Compound & Case & Functional & Remark & Result \\
\hline
anatase TiO2 & (112) film at +2% biaxial strain, space group C2/c & HSE06 on r2SCAN+rVV10 geometries & not checked against measurements & calculated electronic band gap 3.6 eV \\
the aqueous cleavage of the Si-O bond of Si(OH)-O at a corner of the cube Si8O12, whose other corners bear H (a cluster model of SiO2) by HF with H3O⁺ & 3 further explicit waters, etchant at 1 mol/L, its parts already together, associative path & ωB97M-V/SMD//B3LYP-D4 & this method missed its lab check & G(reactant complex) − G(separated reactants) at 25 °C 29.8 kJ mol⁻¹; ΔG‡(TS1) vs. separated reactants (Si–F formation + H transfer, 25 °C) 85.3 kJ mol⁻¹; G_rel of the 1st intermediate (adduct, T = 25 °C, referenced to separated reactants) 18.6 kJ mol⁻¹; ΔG of the second intermediate vs. separated reactants (adduct, 25 °C) 40.8 kJ mol⁻¹; ΔG(TS3, Si–O cleavage + H transfer) vs. separated reactants at 25 °C 62.5 kJ mol⁻¹; Gibbs free energy of the product complex relative to the separated reactants at 25 °C 11.8 kJ mol⁻¹ \\
amorphous Al₂O₃ with 7.2 OH per 100 Å² of surface & reaction O-H* + Mo(NMe2)4 → O-Mo(NMe2)3* + HNMe2 (Mo(NMe2)4 = tetrakis(dimethylamido)molybdenum) at a full inhibitor layer of bis(dimethylamino)dimethylsilane (bound by SiMe2(NMe2)2 + H* → SiC4H12N* + C2H7N; 1.8 per nm²), less one molecule per cell,, A = 1.11 nm², P = 10 Pa & transition-state theory on rev-vdW-DF2//r2SCAN+rVV10 & not checked against measurements; an unconfirmed saddle; its electronic state is in doubt; one patch of a glass that a learned potential made; the slab has a lower form; with estimated vibrations & Arrhenius activation energy of the surface reaction starting from the adsorbed state at 250 °C 0.53 eV; log10 of the rate constant from the adsorbed state in s⁻¹ at 250 °C 8.0 \\
gas-phase ligand exchange SiH3N(CH3)2 + AlI3 → SiH3I + Al(N(CH3)2)I2 & - & collision-limit rate theory on ωB97M-V//ωB97X-D3(BJ) & not checked against measurements; no saddle was found, and the real rate may be far lower; the pair may be trapped as a complex & log10 P_rxn per collision (upper limit, 100 °C, high-P limit) -2.3; log10 P_rxn per collision (upper limit, 200 °C, high-P limit) -2.0; log10 P_rxn per collision (upper limit, 300 °C, high-P limit) -1.7; log10 P_rxn per collision (upper limit, 400 °C, high-P limit) -1.5 \\